Calculated properties

FeGa3 (P42/mnm)
functional: r2SCAN meta-GGA
cohesive energy E_coh: 3.39 eV atom⁻¹

Re₂Al (I4/mmm), r2SCAN-optimized structure
functional: RPA
cohesive energy E_coh: 6.57 eV atom⁻¹

rock-salt SrO (Fm-3m)
functional: r2SCAN meta-GGA
cohesive energy E_coh: 5.28 eV atom⁻¹
experimental value: cohesive energy 240 kcal/mol

CaB6 (Pm-3m)
functional: r2SCAN+rVV10
cohesive energy E_coh: 6.19 eV atom⁻¹

B1 ThC
functional: r2SCAN meta-GGA
cohesive energy E_coh: 7.18 eV atom⁻¹
experimental value: cohesive energy 1435 kJ/mol (heats of formation)

Li(H₂SeO₃)(HSeO₃) (Pc)
functional: r2SCAN meta-GGA
cohesive energy E_coh: 3.64 eV atom⁻¹

EuZn₂P₂ (P-3m1)
functional: r2SCAN+rVV10
cohesive energy E_coh: 3.44 eV atom⁻¹

delafossite CuAlO₂ (R-3m)
functional: r2SCAN+rVV10
cohesive energy E_coh: 5.72 eV atom⁻¹